Computed values

We ran PET-MAD-S 1.6 (machine-learned potential) on RbLiH2Br3Cl (P1) and found that its transverse sound velocity v_t of the polycrystalline aggregate is 1.420 km/s and its θ_D^el is 158.2 K.
We ran Stillinger-Weber (force field) on Zn2CdHgTe2Se2 (C2) and found that its transverse sound velocity v_t of the polycrystalline aggregate is 1.986 km/s and its θ_D^el is 217.8 K.
When ordered Ba0.5Ca1.5CoNaN (Fmmm) is calculated with SevenNet-0 (machine-learned potential), the transverse sound velocity v_t of the polycrystalline aggregate is 2.525 km/s and the θ_D^el is 301.7 K.
When ordered Sr1.5Ca0.5CuSb (P-4m2) is calculated with DFT-PBEsol, the transverse sound velocity v_t of the polycrystalline aggregate is 2.182 km/s and the θ_D^el is 237.4 K.
We ran DFT-r2SCAN on Sr2Ni2Pd4Sn (C2) and found that its transverse sound velocity v_t of the polycrystalline aggregate is 1.850 km/s and its θ_D^el is 232.3 K.
When CoCuAgAl2 (Cmcm) is calculated with EAM (force field), the transverse sound velocity v_t of the polycrystalline aggregate is 2.452 km/s and the θ_D^el is 334.3 K.
When Sc3Cu3Se4S2 (Cm) is calculated with DFT-r2SCAN, the transverse sound velocity v_t of the polycrystalline aggregate is 2.664 km/s and the θ_D^el is 327.2 K.
When Ca2CuNiSi4 (Imm2) is calculated with PET-OMat-S (machine-learned potential), the transverse sound velocity v_t of the polycrystalline aggregate is 3.214 km/s and the θ_D^el is 407.0 K.
When IrCo4Pt (P-3m1) is calculated with DFT-PBEsol, the transverse sound velocity v_t of the polycrystalline aggregate is 3.057 km/s and the θ_D^el is 441.4 K.
We ran MACE-MPA-0+D3(BJ) (machine-learned potential) on BaSrCu2O3 (P-1) and found that its transverse sound velocity v_t of the polycrystalline aggregate is 1.919 km/s and its θ_D^el is 237.6 K.
We ran DFT-PBEsol on ordered In0.25Al0.75P0.75As0.25 (Pm) and found that its transverse sound velocity v_t of the polycrystalline aggregate is 3.390 km/s and its θ_D^el is 400.4 K.
We ran MACE-MPA-0 (machine-learned potential) on ordered Hf0.5Ti1.5Ru (Amm2) and found that its transverse sound velocity v_t of the polycrystalline aggregate is 2.699 km/s and its θ_D^el is 357.1 K.
We ran PET-OMat-S (machine-learned potential) on CoPtAl2 (P2_1) and found that its transverse sound velocity v_t of the polycrystalline aggregate is 2.747 km/s and its θ_D^el is 383.7 K.
We ran MACE-MPA-0 (machine-learned potential) on MnFe5CoGe (Pm) and found that its transverse sound velocity v_t of the polycrystalline aggregate is 2.883 km/s and its θ_D^el is 421.8 K.
When Cr2Co5Ni (I4/mmm) is calculated with MEAM (force field), the transverse sound velocity v_t of the polycrystalline aggregate is 2.973 km/s and the θ_D^el is 445.5 K.
When TaMo2Si4 (Amm2) is calculated with MACE-MPA-0 (machine-learned potential), the transverse sound velocity v_t of the polycrystalline aggregate is 4.360 km/s and the θ_D^el is 595.8 K.